Formula	Space group	System	Theory	Remark	Result
lead(II) sulfide	-	free-standing 2D crystal	PBE	-	lowest optical phonon at the zone centre (negative if imaginary) 27.07 cm⁻¹
YAl₃N₄	Pm3̄m	-	PBEsol	without LO-TO splitting	highest zone-center phonon frequency 742 cm⁻¹
Al2NP	P-4m2	on the lattice of Ga2NP	r²SCAN	without LO-TO splitting	highest zone-center phonon frequency 496 cm⁻¹
ordered HgSe₀.₅Te₀.₅	R3̄m	-	PBE	-	density 9.457 g/cm³; mean distance to the nearest neighbour 2.961 Å; lattice constant a 4.216 Å; lattice constant c 20.79 Å; mean distance from the Hg site to its 6 nearest neighbours 2.989 Å
ordered W₀.₅Mo₀.₅	Cmme	-	LDA	-	volume 15.3 Å³ per atom
Ga₅Al₃Se₆S₂	P3m1	-	HSE06@PBE	-	calculated smallest direct gap 1.816 eV
ordered Si₂.₅Ge₀.₅N₄	Cc	-	PBEsol	-	volume 10.8 Å³ per atom
AgAl₅S₈	F4̄3m	-	optB88-vdW	-	hole mass (harmonic mean over directions) 1.074 m_e
Pb2ZrNbO6	P4/mmm	started as P4/mmm	PBE	-	density of states within about 0.2 eV of the Fermi level 0.367 states/eV per atom
Mg₂C₂O₃Se₃	C2	cell parameters taken from Mg₂C₂O₃S₃	PBE0@PBE	-	calculated smallest direct gap 4.241 eV
Na₂Ni₃NbO₈	R3̄m	-	PBE+U	-	largest spin moment on one atom 1.510 μB
Sr₂TiNbO₆	P4/mmm	-1.5% (001) biaxial strain	MACE-MPA-0 (machine-learned potential)	-	energy relative to the unstrained cell 6.754 meV/atom; mean in-plane stress, positive in tension -5.775 GPa
AgAuCd2As2	R3m	-	PET-OMat-S (machine-learned potential)	without LO-TO splitting	highest zone-center phonon frequency 139 cm⁻¹
HfVSi₄	Amm2	cell parameters taken from HfTiSi₄	PBEsol	-	density of states within about 0.2 eV of the Fermi level 0.617 states/eV per atom
Mn₂ZnS₃	C2/m	ordered, space group C2/m	HSE03	not the ground state	largest spin moment on one atom 4.486 μB
ordered Cd₀.₅Zn₀.₅Te	P3m1	-	PET-OMat-S+D3(BJ) (machine-learned potential)	-	volume 31.4 Å³ per atom
Hf₃CrN₄	Pm3̄m	cell parameters taken from Hf₃TiN₄	SevenNet-l3i5 (machine-learned potential)	-	longitudinal speed of sound in a polycrystal 5.488 km/s; transverse speed of sound in a polycrystal 2.813 km/s; elastic Debye temperature 418.6 K
ZrSi₂CGe₂	P3m1	-	PET-MAD-S 1.6 (machine-learned potential)	-	volume 16.7 Å³ per atom
Ba₂OS	R3̄m	-	WC	-	formation energy -2.53 eV per atom
ScInAlN₃	I4mm	under uniaxial strain of +1% in the [110] direction	PW91	-	calculated band gap 0.85 eV
La₂FeAlO₆	P4/mmm	-	PBEsol	-	volume 10.8 Å³ per atom
TaWN₂	Pmm2	+1% (010) biaxial strain	PBE	without LO-TO splitting	highest zone-center phonon frequency 571 cm⁻¹
PbCaTi₂O₆	Cmcm	-	LAK	-	volume 12.0 Å³ per atom
MoSi3C4	P3m1	-	PET-OMat-S (machine-learned potential)	-	shear modulus (Hill average) 109.4 GPa; Young's modulus (Hill average) 279.3 GPa; elastic constant C11 378.4 GPa; elastic constant C12 126.5 GPa; elastic constant C13 102.2 GPa; elastic constant C33 455.6 GPa
BeGeAs₂	R3m	cell parameters taken from BeSnAs₂	revTPSS	-	density of states within about 0.2 eV of the Fermi level 0.059 states/eV per atom
Mg5Zn2S7	Immm	-	r²SCAN	doubtful	hole mass (harmonic mean over directions) 0.635 m_e
YVCoCu	Amm2	cell parameters taken from YVCoAu	PBE	doubtful	density of states within about 0.2 eV of the Fermi level 0.662 states/eV per atom
In₃Ga₃WO₁₂	R3	-1% (0001) biaxial strain	PBE	-	lattice constant a 9.376 Å; lattice constant c 8.751 Å; density 6.950 g/cm³; mean distance to the nearest neighbour 1.962 Å; shortest distance from In to its first shell of neighbours 2.131 Å; longest distance from In to its first shell of neighbours 2.606 Å
HfCr₄C₅	R3̄m	-	PET-OMat-S (machine-learned potential)	-	lowest optical phonon at the zone centre (negative if imaginary) 46.18 cm⁻¹
chalcopyrite silver aluminium sulfide	-	-	r²SCAN	doubtful: it includes the strain energy of another functional's geometry	formation energy -0.92 eV per atom
ordered GaP₀.₂₅As₀.₇₅	Amm2	+1.5% (001) biaxial strain	LDA	-	hole mass (harmonic mean over directions) 0.063 m_e
Mg₂SnSiN₄	I4̄	(001) biaxial strain, ε∥ = +4.5%, ε⊥ = 0	PET-OMat-S+D3(BJ) (machine-learned potential)	-	energy relative to the unstrained cell 44.44 meV/atom; mean in-plane stress, positive in tension 11.86 GPa